Simulation summary

r2SCAN meta-GGA predicts that Pb4ZnSeTe4 (R3m) has a ρ of 6.080 g/cm³, an average distance from each atom to its closest neighbor of 2.900 Å, an a of 4.380 Å, a unit-cell edge length c of 73.17 Å and an average nearest-neighbor distance at the 4-coordinate Pb site of 3.149 Å.
r2SCAN meta-GGA gives La4WAs2Te (P2/m) a ρ of 6.914 g/cm³, an average distance from each atom to its closest neighbor of 2.990 Å, an a of 7.636 Å, a lattice parameter b of 4.301 Å, a unit-cell edge length c of 7.809 Å and a β (conventional cell) of 107.8 degrees.
r2SCAN meta-GGA gives BaSrZr2O6 (Pmma) (Pmma order with 33% unlike pairs) a ρ of 5.792 g/cm³, an average distance from each atom to its closest neighbor of 2.203 Å, an a of 5.889 Å, a lattice parameter b of 8.295 Å and a unit-cell edge length c of 5.909 Å.
r2SCAN meta-GGA gives trigonal Pd₃In₂ intermetallic (P3̄m1) a ρ of 9.624 g/cm³, an average distance from each atom to its closest neighbor of 2.713 Å, an a of 4.468 Å, a unit-cell edge length c of 5.479 Å and a first-shell ⟨d⟩ at the Pd site of 2.739 Å.
HSE06 hybrid DFT predicts that trigonal ordered Cd₀.₅Zn₀.₅Te (P3m1) has a ρ of 5.601 g/cm³, an average distance from each atom to its closest neighbor of 2.723 Å, an a of 4.475 Å and an average nearest-neighbor distance at the 4-coordinate Cd site of 2.806 Å.
r2SCAN meta-GGA gives tetragonal Hf₄PtGa intermetallic (I422) a ρ of 13.89 g/cm³, an average distance from each atom to its closest neighbor of 2.777 Å, an a of 6.623 Å, a unit-cell edge length c of 5.334 Å and an average nearest-neighbor distance at the 15-coordinate Hf site of 3.220 Å.
r2SCAN meta-GGA gives KGeP (P63mc) a ρ of 3.144 g/cm³, an average distance from each atom to its closest neighbor of 2.704 Å, an a of 3.748 Å, a unit-cell edge length c of 12.39 Å and an average nearest-neighbor distance at the 6-coordinate K site of 3.332 Å.
DFT (PBEsol) gives L12 LaPd3 (Pm-3m) a ρ of 10.63 g/cm³, an average distance from each atom to its closest neighbor of 2.935 Å, an a of 4.151 Å and an average nearest-neighbor distance at the 12-coordinate La site of 2.935 Å. In the lab, it shows a = 4.233 Å (ordered Cu3Au type).
r2SCAN meta-GGA gives Mg8Ag6AlIn (I4/mmm) a ρ of 5.440 g/cm³, an average distance from each atom to its closest neighbor of 2.874 Å and an average nearest-neighbor distance at the 14-coordinate In site of 3.201 Å.
r2SCAN meta-GGA gives orthorhombic Hf₃Pt₅ intermetallic (Pbam) a ρ of 17.98 g/cm³, an average distance from each atom to its closest neighbor of 2.721 Å, an a of 5.644 Å, a lattice parameter b of 10.39 Å, a unit-cell edge length c of 4.761 Å and a first-shell ⟨d⟩ at the Pt site of 2.971 Å.
r2SCAN meta-GGA predicts that Hf3Sn (P63/mmc) has a ρ of 12.70 g/cm³, an average distance from each atom to its closest neighbor of 3.111 Å, an a of 6.240 Å, a unit-cell edge length c of 5.074 Å and an average nearest-neighbor distance at the 12-coordinate Hf site of 3.115 Å.
r2SCAN meta-GGA predicts that monoclinic MoPt₂SSe₄Te (Cm) has a ρ of 8.053 g/cm³, an average distance from each atom to its closest neighbor of 2.486 Å, an a of 13.30 Å, a lattice parameter b of 3.587 Å, a unit-cell edge length c of 8.597 Å and a β (conventional cell) of 104.8 degrees.
r2SCAN meta-GGA predicts that Nb3Pd4 (I4/mmm) has a ρ of 10.25 g/cm³, an average distance from each atom to its closest neighbor of 2.723 Å, an a of 3.335 Å, a unit-cell edge length c of 20.51 Å and a first-shell ⟨d⟩ at the Pd site of 2.885 Å.
r2SCAN meta-GGA predicts that tetragonal tantalum aluminum nitride TaAlN (P4/nmm) has a ρ of 9.365 g/cm³, an average distance from each atom to its closest neighbor of 2.310 Å, an a of 2.931 Å, a unit-cell edge length c of 9.161 Å and a first-shell ⟨d⟩ at the Al site of 2.646 Å.
r2SCAN meta-GGA predicts that CaBNO5 (P3121) has a ρ of 3.066 g/cm³, an average distance from each atom to its closest neighbor of 1.512 Å, an a of 6.441 Å, a unit-cell edge length c of 6.554 Å and an average nearest-neighbor distance at the 4-coordinate N site of 1.413 Å.
r2SCAN meta-GGA predicts that Pd4Al (I4/m) has a ρ of 10.26 g/cm³, an average distance from each atom to its closest neighbor of 2.720 Å, an a of 6.112 Å, a unit-cell edge length c of 3.923 Å and an average nearest-neighbor distance at the 12-coordinate Pd site of 2.748 Å.
rev-vdW-DF2 gives monoclinic Hf₂S₂Se₄V (Cm) a ρ of 6.548 g/cm³, an average distance from each atom to its closest neighbor of 2.535 Å, an a of 18.60 Å, a lattice parameter b of 3.578 Å, a unit-cell edge length c of 6.006 Å and a β (conventional cell) of 90.52 degrees.
r2SCAN+D3(BJ) predicts that monoclinic strontium scandium oxide SrSc₂O₄ (C2/m) has a ρ of 4.082 g/cm³, an average distance from each atom to its closest neighbor of 2.059 Å, an a of 19.97 Å, a lattice parameter b of 3.469 Å, a unit-cell edge length c of 5.674 Å and a β (conventional cell) of 90.28 degrees. Measurements on SrSc2O4 (Pnma) find a density of 4.59 g/cm³.
r2SCAN meta-GGA gives SrRhCuGe2 (I-4m2) a ρ of 7.007 g/cm³, an average distance from each atom to its closest neighbor of 2.628 Å, an a of 4.233 Å, a unit-cell edge length c of 10.56 Å and an average nearest-neighbor distance at the 4-coordinate Rh site of 2.460 Å.
DFT (PBEsol) predicts that tetragonal Ni₃IrPt₄ intermetallic (I4/mmm) has a ρ of 17.86 g/cm³, an average distance from each atom to its closest neighbor of 2.656 Å, an a of 5.350 Å, a unit-cell edge length c of 7.460 Å and an average nearest-neighbor distance at the 12-coordinate Ir site of 2.663 Å.
HSE06 hybrid DFT gives monoclinic Ni₂PdPtSi₄Zr₄ (Pm) a ρ of 7.130 g/cm³, an average distance from each atom to its closest neighbor of 2.525 Å, an a of 7.264 Å, a lattice parameter b of 4.194 Å, a unit-cell edge length c of 7.267 Å and a β (conventional cell) of 109.5 degrees.
r2SCAN meta-GGA predicts that hexagonal ZrRhGa intermetallic (P6̄2m) has a ρ of 8.658 g/cm³, an average distance from each atom to its closest neighbor of 2.668 Å and a minimum distance from Rh to any other atom of 2.581 Å.
DFT (PBEsol) predicts that hexagonal LaNiBi intermetallic (P6₃/mmc) has a ρ of 9.346 g/cm³, an average distance from each atom to its closest neighbor of 2.834 Å, an a of 4.490 Å, a unit-cell edge length c of 8.274 Å and an average nearest-neighbor distance at the 3-coordinate Bi site of 2.593 Å.
r2SCAN meta-GGA gives tetragonal Ti₅Pt₄Al intermetallic (P4/mmm) a ρ of 11.05 g/cm³, an average distance from each atom to its closest neighbor of 2.722 Å, an a of 3.374 Å, a unit-cell edge length c of 13.82 Å and an average nearest-neighbor distance at the 8-coordinate Pt site of 2.747 Å.